Simulation summary

formula & symmetry & method & remark & result & experiment \\
\hline
CaLa$_{2}$IrO$_{6}$ & #11 & r2SCAN+rVV10 & the magnetic order is undecided & net moment 0.00 μB/atom & - \\
aluminum orthophosphate & #5 & r2SCAN+rVV10 & - & shear modulus 14 GPa; Young's modulus 29 GPa & AlPO4 (berlinite, P3121): shear modulus 33 GPa (single crystal, 298 K, isotropic average) \\
Ba2GaSe3 & P21 & r2SCAN & - & density 5.13 g/cm³; energy above competing phases 14 meV/atom; cohesive energy 4.23 eV/atom & - \\
molybdenum tetrafluoride & #176 & r2SCAN+U+rVV10 & - & density 3.77 g/cm³; energy above competing phases 24 meV/atom & - \\